formula  symmetry  case  theory  remark  result
SrSn$_3$S$_4$  Pm  -  r2SCAN+rVV10 and r2SCAN  -  Fröhlich polaron constant α of conduction electrons 0.641; polaron binding energy E$_{pol}$ (electron) 18 meV; electron polaron mass 0.27 m_e; Frohlich coupling strength for holes 0.832; h⁺ polaron binding energy 23 meV; m* (hole polaron) 0.38 m_e
Ba$_2$FeNbO$_6$  Fm-3m  -  r2SCAN+U  -  total magnetic moment per atom 0.00 μB per atom
BiMnO(PO$_4$)  P2$_1$/c  -  r2SCAN+U  -  avg. on-site spring constant k of Bi 214 N/m; avg. on-site spring constant k of Mn 136 N/m; avg. on-site spring constant k of P 964 N/m; avg. on-site spring constant k of O 284 N/m
Al$_4$Sb$_3$As  P-43m  p-type transport  HSE06 + spin-orbit coupling  -  Seebeck coefficient α for a doping density of 1e+18/cm³ at 600 K 541 μV/K; Seebeck coefficient α for a doping density of 1e+19/cm³ at 600 K 345 μV/K; Seebeck coefficient α for a doping density of 1e+20/cm³ at 600 K 168 μV/K; Seebeck coefficient α for a doping density of 1e+21/cm³ at 600 K 63 μV/K
SbOSe  C2  T/K = 600  r2SCAN+rVV10  -  median mean free path of heat carriers 5.4 nm; thermal-conductivity-weighted median phonon group velocity 1.7 km/s; median phonon lifetime (heat-carrying modes) 3.1 ps
SnSbF5  Cc  -  DFT (r2SCAN)  signs depend on the cell's orientation  piezoelectric matrix element d$_{11}$ (strain-charge form) 42.1 pC/N; piezoelectric matrix element d$_{12}$ (strain-charge form) -16.8 pC/N; piezoelectric matrix element d$_{13}$ (strain-charge form) 6.4 pC/N; piezoelectric matrix element d$_{15}$ (strain-charge form) 23.5 pC/N; piezoelectric matrix element d$_{24}$ (strain-charge form) -32.3 pC/N; piezoelectric matrix element d$_{26}$ (strain-charge form) 35.6 pC/N
Zn3Ti2O7  Cmc21  -  DFT (r2SCAN)  -  phonon cutoff frequency 758 cm^-1; ⟨ω$_{ph}$⟩ 339 cm^-1; Θ$_D$ from the first moment of the phonon DOS 651 K; maximum phonon gap 0 cm^-1; zero-point vibrational energy 63.1 meV per atom; specific isochoric heat capacity c$_v$ at T = 298 K 0.580 J/g·K
Ho$_2$S$_3$  Pnma  T/K = 300  DFT (r2SCAN)  -  cutoff frequency for 50% of the phonon heat transport 51 cm^-1; cutoff frequency for 90% of the phonon heat transport 116 cm^-1